Calculated properties

## Cu3Ga3Te4Se2 [C2], point defect F_Se, Wyckoff 2a (0, 0.25, 0), at the chemical potential limit that most favors the defect
r2SCAN+rVV10 with HSE06 band edges results
defect formation energy at the valence band maximum (q = +1): 1.22 eV
defect formation energy at the valence band maximum (q = 0): 2.23 eV
defect formation energy at the valence band maximum (q = -1): 2.64 eV

## cinnabar (HgS) [P3221], Ni on Hg's site, in the growth that favours it most
r2SCAN+rVV10 with HSE06 band edges results
defect formation energy at the valence band maximum (q = +4): 0.67 eV
defect formation energy at the valence band maximum (q = +3): 0.34 eV
defect formation energy at the valence band maximum (q = +1): 0.55 eV
defect formation energy at the valence band maximum (q = 0): 0.92 eV
defect formation energy at the valence band maximum (q = -1): 2.61 eV
defect formation energy at the valence band maximum (q = -2): 5.14 eV

## zinc-blende GeSi, Ce on Ge's site, in the growth that favours it most
r2SCAN with HSE06 band edges results
defect formation energy at the valence band maximum (q = +2): 4.31 eV
defect formation energy at the valence band maximum (q = 0): 4.33 eV
defect formation energy at the valence band maximum (q = -1): 4.88 eV
defect formation energy at the valence band maximum (q = -2): 6.21 eV
defect formation energy at the valence band maximum (q = -3): 7.89 eV

## Y2S3 [Pnma], point defect S_i, under the most favorable growth conditions for the defect
r2SCAN with HSE06 band edges results
remark: further charges may be stable
defect formation energy at the valence band maximum (q = +2): 0.21 eV
defect formation energy at the valence band maximum (q = +1): 1.05 eV
defect formation energy at the valence band maximum (q = 0): 1.72 eV

## Zn4SeS3 [R3m], point defect Ni_Zn, Wyckoff 3a (0, 0, 0), at the chemical potential limit that most favors the defect
r2SCAN with HSE06 band edges results
defect formation energy at the valence band maximum (q = +1): 0.08 eV
defect formation energy at the valence band maximum (q = 0): 0.28 eV
defect formation energy at the valence band maximum (q = -1): 2.28 eV
defect formation energy at the valence band maximum (q = -2): 5.62 eV

## BaMg3TiN4 [Cm], N vacancy, site 2a at 0.62 0 0.37, in the growth that favours it most
r2SCAN with HSE06 band edges results
remark: further charges may be stable
defect formation energy at the valence band maximum (q = +3): -2.93 eV
defect formation energy at the valence band maximum (q = +2): -2.31 eV
defect formation energy at the valence band maximum (q = +1): -0.87 eV
defect formation energy at the valence band maximum (q = 0): 1.79 eV

## Ga2TeSe2 [I41md], point defect V_Ga, under the most favorable growth conditions for the defect
r2SCAN+rVV10 with HSE06 band edges results
defect formation energy at the valence band maximum (q = +1): 1.40 eV
defect formation energy at the valence band maximum (q = 0): 1.99 eV
defect formation energy at the valence band maximum (q = -1): 2.65 eV
defect formation energy at the valence band maximum (q = -2): 4.45 eV
defect formation energy at the valence band maximum (q = -3): 6.39 eV

## Fr3Lu(PO4)2 [P-3m1], point defect H_i, under the most favorable growth conditions for the defect
r2SCAN with HSE06 band edges results
defect formation energy at the valence band maximum (q = +1): -1.71 eV
defect formation energy at the valence band maximum (q = 0): 3.20 eV
defect formation energy at the valence band maximum (q = -1): 6.99 eV